DFT results

## H adatom on Ru(101̄5) already carrying 8.9 CO species/nm², 1.35 nm² cell
r²SCAN+rVV10//rev-vdW-DF2 results
remark: the same calculation in rev-vdW-DF2 missed its lab check on clean surfaces; the search may have missed a lower arrangement of the layer
energy of formation from H₂(g): -0.45 eV
change in adsorption energy relative to the clean surface (positive = weaker binding): 0.31 eV

## CH2C adsorbed on Rh(100)
RPBE//rev-vdW-DF2 results
remark: the same calculation in rev-vdW-DF2 missed its lab check
ΔE_form (ref. CH₄(g) and H₂(g)): 2.18 eV

## Ir(100) slab carrying adsorbed Ir(cyclo[CCHCHCHCH])
RPBE//rev-vdW-DF2 results
remark: the same calculation in rev-vdW-DF2 missed its lab check; an adsorbate's ring lies on the surface, and has nearly left its metal
formation energy, ΔE_form, using solid Ir, CH₄ gas and H₂ gas as references: 6.49 eV